First-principles data

Task: estimate the PBEsol+D3 result for Tl2O2ClBr (Pmm2).
Answer: mean electron mass 0.23 m_e

Q: What does hybrid DFT (HSE06) give for a Cr substitutional on Mo (site 1 of 2) in TaW4Mo3 (Pmmm) (1 in every 12 substituted)?
A: The substitution energy is 1.41 eV.

Task: estimate the WC result for a neutral vacant In site (site 1 of 2) in CsTlIn2I4 (P2/m) (calculated in a cell of 32 atoms) (remark: doubtful: the moment doesn't fit the electron count, so bands are partly filled on this k-mesh).
Answer: net spin moment of the cell 0.662 μB and largest spin moment on one atom 0.055 μB

Task: estimate the DFT (PBEsol) result for a Hf substitutional on Ti (site 2 of 2) in Ti2MoAl5 (P4/mmm) (1 in every 8 substituted).
Answer: density of states within about 0.4 eV of the Fermi level 0.712 states/eV per atom

Task: estimate the DFT (r2SCAN) result for the (11-20) surface of InGa4Bi (P6/mmm) (7.1 Å film).
Answer: calculated band gap 0.00 eV

Q: What does hybrid DFT (HSE06) give for Mg4SiGeO8 (F-43m)?
A: The energy of formation is -2.69 eV/atom.

Task: estimate the DFT (r2SCAN) result for a neutral Sb vacancy (site 1 of 4) in In5Al2Sb7 (P1) (28-atom cell).
Answer: mean outward shift of the defect site's first shell of neighbours -0.290 Å and largest shift of a host atom 0.805 Å

Task: estimate the MS2 result for Ba2TeSe (P4/mmm) (remark: doubtful: it includes the strain energy of another functional's geometry).
Answer: energy of mixing from BaTe and BaSe in the Pm-3m structure 33.34 meV/atom

Q: What does r2SCAN+rVV10 give for CsCdAs (P4/nmm)?
A: The hole mass (harmonic mean over directions) is 0.445 m_e.

Task: estimate the DFT (r2SCAN) result for the (110) surface of MnRhCoSi (F-43m) (6.1 Å film).
Answer: work function 4.58 eV

Q: What does hybrid DFT (HSE06) give for GaAlAsSb(0 1 0) surface (Pmc2_1) (film thickness 7.2 Å)?
A: The mean distance to the nearest neighbour is 2.517 Å, the distance between the film's outermost nuclei is 5.380 Å and the shortest distance between two atoms is 2.485 Å.

Q: What does hybrid DFT (HSE06) give for ullmannite-type IrSbSe(0 0 1) surface (film thickness 6.2 Å)?
A: The ionization energy is 5.22 eV.

Task: estimate the DFT (PBEsol) result for a neutral vacant Al site in Y2ScAlN4 (I-4) (calculated in a cell of 40 atoms) (remark: doubtful: the moment doesn't fit the electron count, so bands are partly filled on this k-mesh).
Answer: calculated widest gap near the Fermi level 2.229 eV and calculated gap between filled and empty levels 0.000 eV

Q: What does BLYP+D3 give for a Se substitutional on Sb (site 1 of 3) in In5GaP3Sb3 (P3m1) (1 in every 9 substituted) (remark: doubtful: it includes the strain energy of another functional's geometry)?
A: The substitution energy is -0.88 eV.

Q: What does hybrid DFT (HSE06) give for ordered TiIn0.5Al0.5 (P4/mmm)?
A: The calculated band gap is 0.00 eV.

Q: What does AM05 give for TaMoN (P4/nmm)?
A: The density of states within about 0.4 eV of the Fermi level is 0.280 states/eV per atom.

Task: estimate the optPBE-vdW result for La2Pt4Ga3Si (C222).
Answer: density of states within about 0.4 eV of the Fermi level 0.535 states/eV per atom

Task: estimate the DFT (PBEsol) result for ordered Hf0.5Zr0.5Si(1 1 0) surface (P4/mmm) (film thickness 13.3 Å).
Answer: surface energy 1.22 J/m2

Q: What does DFT (r2SCAN) give for ZrTa2Si2 (P4/mbm)?
A: The density of states within about 0.2 eV of the Fermi level is 0.208 states/eV per atom.

Q: What does r2SCAN+SOC give for a neutral Se vacancy in a sheet of Hf2TaSe6 (36-atom cell) (remark: doubtful: the average over energy may be far from the value at the Fermi level itself, and can even change the other way)?
A: The density of states within about 0.4 eV of the Fermi level is 0.436 states/eV per atom.

Q: What does DFT (r2SCAN) give for a neutral vacant Tl site in LiTl2TiCl6 (R-3) (40 atoms per supercell, pure elements as reference) (remark: doubtful: the run may have ended in a false, metastable or unconverged electronic or spin state)?
A: The defect formation energy is 0.75 eV.

Task: estimate the vdW-DF-cx result for a neutral Cu interstitial in Hf2Cu2Ga (P4/mbm) (30-atom cell, from the pure elements) (remark: doubtful: it includes the strain energy of another functional's geometry).
Answer: defect formation energy 0.57 eV

Task: estimate the r2SCAN+rVV10 result for an ultrathin sheet of ZrSnS4 (Pmn2_1) (2-layer).
Answer: mean electron mass 0.34 m_e

Task: estimate the hybrid DFT (HSE06) result for Sc2RuNi (P4/mmm) (remark: doubtful: it includes the strain energy of another functional's geometry).
Answer: energy of formation -0.70 eV/atom

Q: What does HSE06+D3 give for a sheet of HfPt2S3Se3 (Cm) (1 layer) (remark: doubtful)?
A: The ionization energy is 6.10 eV.

Q: What does DFT (PBEsol) give for a slab model of the (100) surface of ZrAu2 (≈7-Å-thick layer)?
A: The lattice constant a is 3.542 Å, the lattice constant b is 8.733 Å, the mean distance to the nearest neighbour is 2.795 Å and the height between the outermost atoms is 5.161 Å.

Q: What does HSEsol give for the (010) surface of PbCd2ZnSe4 (Cm) (4.2 Å film)?
A: The calculated smallest direct gap is 3.190 eV.

Task: estimate the hybrid DFT (HSE06) result for CaRuGa2(0 1 0) surface (Pnma) (film thickness 10.2 Å).
Answer: work function 3.89 eV

Task: estimate the OFR2 result for NbNi2Al (P6_3/mmc).
Answer: density of states within about 0.4 eV of the Fermi level 0.562 states/eV per atom

Task: estimate the DFT (r2SCAN) result for MgCd2Zn2S5 (Imm2).
Answer: energy of formation -1.05 eV/atom

Task: estimate the hybrid DFT (HSE06) result for a neutral vacant C site (site 8 of 9) in Ge5Si2C9 (Pm) (calculated in a cell of 32 atoms).
Answer: density of states within about 0.4 eV of the Fermi level 0.154 states/eV per atom

Task: estimate the MACE-MPA-0 (machine-learned potential) result for substitutional Co in gold (Im-3m) (1 in every 32 substituted).
Answer: substitution energy 1.02 eV